DFT results

Compound  Symmetry  Theory  Result
Ca2N2S  C2/c  r2SCAN meta-GGA  elastic constant (C44) 32.9 GPa; elastic constant (C55) 37.8 GPa; elastic constant (C66) 53.2 GPa; elastic constant (C15) 12.1 GPa; elastic constant (C25) -9.1 GPa; elastic constant (C35) 1.3 GPa
Ba2Bi2O7  Imma  r2SCAN meta-GGA  bulk over shear modulus 1.97; longitudinal sound speed 5.03 km/s; transverse sound speed 2.77 km/s; mean sound speed 3.09 km/s; Debye temperature 362 K; minimum lattice thermal conductivity 0.91 W/(m K)
Rh2SnP  P21/c  r2SCAN meta-GGA  absorption of a small sphere in water (400 to 700 nm) 11 μm²/μm³; absorption of a small sphere in water (700 to 1350 nm) 3.1 μm²/μm³
ZnRh4Ni5  C2/m  r2SCAN meta-GGA  volume 12.3 Å³ per atom
NaK2AsCl6  R-3  r2SCAN+rVV10  distance to the next valence band 0.86 eV
Tl2HBr3  C2/c  r2SCAN+rVV10  volume 29.0 Å³ per atom
Ga3Rh2Sr  Cmcm  r2SCAN meta-GGA  states at the Fermi level per eV per atom of its element (Sr 4d) 0.37; states at the Fermi level per eV per atom of its element (Rh 4d) 0.38; states at the Fermi level per eV per atom of its element (Ga 4s) 0.030; states at the Fermi level per eV per atom of its element (Ga 4p) 0.27
CuPtRh2  R3m  r2SCAN meta-GGA  unscreened plasma energy of free electrons 6.76 eV; least unscreened plasma energy over polarisations 5.20 eV; plasmonic quality −ε1/ε2 at 633 nm 0.95; sunlight absorbed by an opaque piece 20 %; daylight through a 10 nm film 15 %; width of hyperbolic range 0.00 eV